At the r2SCAN level, Sc₆ZnAs₂ (scandium zinc arsenide) (P6̄2m) shows an imaginary part of the interband dielectric function at 0.5 eV of 25, an imaginary part of the interband dielectric function at 0.75 eV of 19, an imaginary part of the interband dielectric function at 1 eV of 20, an imaginary part of the interband dielectric function at 1.25 eV of 21, an imaginary part of the interband dielectric function at 1.5 eV of 22 and an imaginary part of the interband dielectric function at 2 eV of 15.